Computed values

Mg₄ZnSSe₄ in P1, ε_[001] = -1%, uniaxial by DD-RSH-CAM → theoretical bandgap energy 4.10 eV
Cu₃Ag₂Sn in Amm2 by r²SCAN → volume per atom 15.3 Å3/atom
ZnCu₂Al₂S₆ in P1 by PBEsol → density of states within about 0.4 eV of the Fermi energy 0.470 states/eV per atom
In₆GaAs₇ in R3, using the In₆GaP₇ cell parameters by HSE06 → theoretical bandgap energy 1.17 eV
Ru₂Cu₃PtAl₆ in P4/mmm by HISS → density of states within about 0.4 eV of the Fermi energy 0.205 states/eV per atom
Ga2Al2BP5 in R3m by PBEsol → theoretical bandgap energy 0.86 eV
rocksalt CaO by PBEsol → mh* (harmonic average over directions) 0.816 m₀
Hg₃Zn₂Se₅ in Cm, ε_[100] = +1%, uniaxial by Stillinger-Weber (force field) → volume per atom 26.0 Å3/atom
NbMoCu₂Al₄ in C2 by PBEsol → density of states within about 0.4 eV of the Fermi energy 0.619 states/eV per atom
RbCs₅As₂ in P3m1 by r²SCAN → G_Hill 3.19 GPa, aggregate Young's modulus Y (VRH) 8.73 GPa, second-order elastic constant C11 15.64 GPa, second-order elastic constant C12 12.16 GPa, second-order elastic constant C13 4.14 GPa, second-order elastic constant C33 27.25 GPa
Cs₂BaCd₂Se₄ in C2/m by r²SCAN → volume per atom 35.9 Å3/atom
Hf₂NbC₂N in Imm2 by r²SCAN → density of states within about 0.2 eV of the Fermi energy 0.275 states/eV per atom